Computed values

DFT-r2SCAN gives RbNaInF5 (space group C2/c) a dNN(In–F) of 2.07 Å, a dNN(Na–F) of 2.17 Å and a dNN(Rb–F) of 2.82 Å.

DFT-r2SCAN gives Ta6VFe (space group I4/mmm) a dNN(Ta–Fe) of 2.73 Å, a dNN(Ta–V) of 2.73 Å and a distance between nearest tantalum atoms of 2.82 Å.

r²SCAN+rVV10 gives MnMgTlTe3 (space group P21/m) a dNN(Mn–Te) of 2.75 Å, a dNN(Mg–Te) of 2.77 Å and a dNN(Tl–Te) of 3.36 Å.

DFT-r2SCAN gives Al6Pd5Ca3 (space group Pmmn) a dNN(Pd–Al) of 2.54 Å, a dNN(Ca–Pd) of 2.99 Å and a dNN(Ca–Al) of 3.00 Å.

DFT-r2SCAN predicts that HfTiInAl (space group P4mm) has a dNN(Ti–Al) of 2.81 Å, a dNN(Hf–Al) of 2.93 Å and a distance between nearest indium atoms of 2.97 Å.

DFT-r2SCAN gives Al7AgLa2 (space group P-4m2) a distance between nearest aluminum atoms of 2.55 Å, a dNN(Ag–Al) of 2.63 Å and a dNN(La–Al) of 3.32 Å.

DFT-r2SCAN gives PtCoY2Si4 (space group Amm2) a dNN(Co–Si) of 2.22 Å, a dNN(Pt–Si) of 2.36 Å and a dNN(Y–Si) of 3.03 Å.

r²SCAN+rVV10 predicts that MnNaCsSe3 (space group P21/m) has a dNN(Mn–Se) of 2.33 Å, a dNN(Na–Se) of 2.82 Å and a dNN(Cs–Se) of 3.60 Å.

DFT-r2SCAN gives Pt3PdCo2 (space group P-3m1) a dNN(Co–Pt) of 2.60 Å and a dNN(Co–Pd) of 2.64 Å.

DFT-r2SCAN predicts that In7Ni4Ca3 (space group C2/m) has a dNN(Ni–In) of 2.59 Å and a dNN(Ca–Ni) of 3.08 Å.

DFT-r2SCAN gives TiAl10Ba3O20 (space group C2/m) a dNN(Al–O) of 1.74 Å, a dNN(Ti–O) of 1.90 Å and a dNN(Ba–O) of 2.56 Å.

DFT-r2SCAN predicts that AlSr3O4F (space group I4/mcm) has a dNN(Al–O) of 1.77 Å, a dNN(Sr–O) of 2.45 Å and a dNN(Sr–F) of 2.51 Å.